Computed values

compound; symmetry; system; functional; remark; result; experiment
HfFe2B2; I4/mmm, No. 139; -; HSE06 hybrid DFT; -; max. atomic spin moment ms 2.593 μB; -
Ta4SnC2As; P-6m2; (11-20) surface, 8.1 Å film; r2SCAN meta-GGA; -; "mean nearest-neighbor separation 2.292 Å; film thickness measured between the outermost atomic centers 7.361 Å; shortest interatomic distance 2.083 Å"; -
ordered GeS0.4Se0.4Te0.2; Cm, No. 8; (010) slab, 3.9 Å film; DFT (PBEsol); -; ionization energy 4.88 eV; -
ordered Sn0.25Ge0.75; I-42d, No. 122; V_Sn[0] center, 32-atom cell; r2SCAN meta-GGA; -; "mean outward relaxation of the nearest neighbours around the defect -0.192 Å; maximum host-atom displacement 0.214 Å"; -
TaRu2In; P4/mmm, No. 123; (110) slab, 9.0 Å film; r2SCAN meta-GGA; -; calculated VBM–CBM gap 0.00 eV; -
Cu4GaP10; R3m, No. 160; Cu_i[0] center, 30-atom cell, from the pure elements; DFT (PBEsol); -; formation enthalpy 0.06 eV; -
KCrS2; P-3m1, No. 164; -; HSE06 hybrid DFT; -; magnetization M 0.75 μB/atom; -
ordered Hf0.5Zr0.5VS4; C2/m, No. 12; 2D slab, 1 layer; r²SCAN+D3(BJ); -; enthalpy of formation -1.33 eV atom⁻¹; -
Cu3Au-type TiPt3; -; Sn_Ti center, 25% Sn; r2SCAN meta-GGA; -; "length of lattice vector a 3.948 Å; average distance from the dopant site to its 12 nearest neighbors 2.843 Å; per-atom volume change ΔV/V0 2.070 %"; -
FrYO2; P6_3/mmc, No. 194; -; BEEF-vdW; -; conduction-band effective mass 0.43 m₀; -
ordered Ga0.5Al0.5P0.25Sb0.75; Pmm2, No. 25; -; WC; -; cell volume per atom 26.5 Å³/atom; -
Th2Zn17-type Y2Fe17N3; -; V_Fe[0] center (site 2 of 4), 44-atom cell; r2SCAN meta-GGA; -; "mean outward relaxation of the nearest neighbours around the defect -0.040 Å; maximum host-atom displacement 0.113 Å"; -
HfNb2Si2; P4/mbm; (100) surface, 3.4 Å film; HISS+SOC; -; E_vac − EF 4.03 eV; -
V4CoRh5Pt2; C2/m, No. 12; -; optPBE-vdW; -; enthalpy of formation -0.38 eV atom⁻¹; -
MgZn6O7; R3m, No. 160; Mg_Zn[0] center (site 5 of 6), 42-atom cell, from the pure elements; SevenNet-l3i5 (machine-learned potential); -; formation enthalpy -2.38 eV; -
ordered Zr0.75Ti0.25As; P3m1, No. 156; V_As[0] center (site 2 of 4), 32-atom cell; r²SCAN+D3(BJ); -; density of states within about 0.4 eV of the Fermi energy 0.455 states/eV per atom; -
RuIr8; I4/mmm, No. 139; (110) slab, 17.2 Å film; HISS; -; calculated VBM–CBM gap 0.00 eV; -
ordered CdS0.25Te0.75; Pmn2_1, No. 31; Hg_Cd center (site 3 of 3), 1 in 16; HSE06 hybrid DFT; -; "calculated largest eigenvalue gap in the neighborhood of the Fermi level 1.461 eV; calculated energy separation between the highest filled and lowest empty states 1.461 eV"; -
NiPtSi4; P4/mmm; -; DFT (PBEsol); -; cell volume per atom 14.5 Å³/atom; -
Ta2Mo3; I4/mmm, No. 139; -; r²SCAN+SOC; -; density of states within about 0.4 eV of the Fermi energy 0.542 states/eV per atom; -
La2SnI2; P-3m1; sheet, 3 layers; r²SCAN+D3(BJ); -; EA 4.20 eV; -
ScMnGe; P4/nmm; Re substituting for Mn, 1 in 8; HSE12; -; "density of states within about 0.4 eV of the Fermi energy 0.360 states/eV per atom; spin polarization near EF -7.53 %; net spin magnetization integrated over the cell 25.02 μB; max. atomic spin moment ms 3.937 μB"; -
CaLa2Ru; C2/m; (100) surface, 12.6 Å film; rev-vdW-DF2; doubtful: it includes the strain energy of another functional's geometry; γ_surf 0.53 J m-2; -
Tm; -; (001)-oriented slab, about 8 Å thick, with Zr for the outermost Tm; PBEsol+U; doubtful; magnetization M 0.84 μB/atom; -
CoSn; P6_3/mmc, No. 194; -; DFT-LDA; doubtful: it includes the strain energy of another functional's geometry; enthalpy of formation -0.10 eV atom⁻¹; CoSn (P6/mmm): formation enthalpy -7 kcal/mol (298 K)
mitrofanovite Pt3Te4; -; I_Te center (site 1 of 2), 1 in 16; r2SCAN meta-GGA; -; substitutional energy 0.55 eV; -
HfGeS; P4/nmm; (100) surface, 3.6 Å film; DFT (PBEsol); -; γ_surf 0.98 J m-2; -
Mo3VTe8; P-6m2, No. 187; Sb_Te center (site 3 of 4), 1 in 24; CAM-B3LYP; -; "calculated energy separation between the highest filled and lowest empty states 0.000 eV; net spin magnetization integrated over the cell 2 μB; max. atomic spin moment ms 0.903 μB"; -
SiBi3O7; P6_3, No. 173; V_O[0] center (3-fold site), 44-atom cell; DFT-LDA; -; density of states within about 0.4 eV of the Fermi energy 0.372 states/eV per atom; -
Pb2CdO2I2; C2/m, No. 12; 2D slab, 2 layers; rVV10; -; ionization energy 5.77 eV; -
BaSiF6; Fm-3m, No. 225; (110) slab, 15.1 Å film; r²SCAN-L; -; calculated VBM–CBM gap 5.42 eV; -
BaIrP; Cmce, No. 64; (110) slab, 9.1 Å film; HSE06 hybrid DFT; -; calculated VBM–CBM gap 0.00 eV; -